With r2SCAN+rVV10, we obtain for Rb2I2Br5 (P1) a cell volume per atom of 38.2 Å3/atom. With r2SCAN+rVV10, we obtain for AuSnSb2 (Cmmm) a cell volume per atom of 25.4 Å3/atom. Calculations on Ba3In4Sn2 (C2/m) with DFT-r2SCAN yield a cell volume per atom of 35.5 Å3/atom. Calculations on ZnIn₂Bi (P4/mmm) with r2SCAN+rVV10 yield a cell volume per atom of 24.5 Å3/atom. With DFT-r2SCAN, we obtain for CrCo₂Ni (P4/mmm) a cell volume per atom of 11.1 Å3/atom. With r2SCAN+U+rVV10, we obtain for KNiRuBr₆ (P312) a cell volume per atom of 29.5 Å3/atom. Calculations on Sr₂UNpN₆ (C2/m) with DFT-r2SCAN yield a cell volume per atom of 15.0 Å3/atom. Calculations on TiTa₅Pt₂ (P4̄m2) with DFT-r2SCAN yield a cell volume per atom of 17.0 Å3/atom.